Ti3Ru(110) (P4/mmm) (4.3 Å thick layer) was studied in DFT (PBEsol), where its surface energy σ equals 2.10 J m-2.